DFT results

When NaSrBi (P-62m) is calculated with DFT (r2SCAN), the mean electron mass is 0.08 m_e.
When Ge5S2Se2Te (R3m) is calculated with DFT-PBEsol (remark: doubtful: the gap is so narrow that the bands may be inverted), the mean electron mass is 0.14 m_e.
We ran DFT-PBEsol on Sn<sub>3</sub>GeRuP<sub>4</sub> (P1) (remark: doubtful) and found that its mean electron mass is 0.21 m_e.
When an atomically thin sheet of ScSe<sub>2</sub> (P-1) (3L) is calculated with DFT (r2SCAN) (remark: doubtful), the mean electron mass is 0.86 m_e.
We ran GLLB-SC on Ge2SeTe (Pmc21) and found that its mean electron mass is 0.26 m_e.
When AsNbO<sub>4</sub> (P-1) is calculated with DFT (LDA), the mean electron mass is 2.22 m_e.
When Sb₂OSSe (C2/m) is calculated with rVV10, the mean electron mass is 0.27 m_e.
We ran DFT (r2SCAN) on Al5P2AsSb2 (Imm2) and found that its mean electron mass is 0.34 m_e.
We ran HSE03+SOC on YBi<sub>3</sub>O<sub>4</sub>Se<sub>2</sub> (Amm2) and found that its mean electron mass is 0.33 m_e.
When Mo2SeTe3 (P2/m) is calculated with MS-PBEl, the mean electron mass is 0.57 m_e.
We ran DFT-PBEsol on Rb2InBiI6 (R3) and found that its mean electron mass is 0.20 m_e.
When an atomically thin sheet of In<sub>6</sub>TeS<sub>3</sub>Se<sub>2</sub> (Cm) (2L) is calculated with rev-vdW-DF2, the mean electron mass is 0.17 m_e.
We ran DFT (r2SCAN) on Pb<sub>3</sub>SnS<sub>3</sub>Se (R3m) (remark: doubtful) and found that its mean electron mass is 0.14 m_e.
When Te5S (P1) is calculated with r2SCAN+D3(BJ)-ATM+SOC (remark: doubtful), the mean electron mass is 0.14 m_e.
We ran HISS on Cd2Zn2S3Se (R3m) and found that its mean electron mass is 0.18 m_e.
We ran r2SCAN+SOC on Li<sub>3</sub>YAs<sub>2</sub> (P-3m1) and found that its mean electron mass is 0.33 m_e.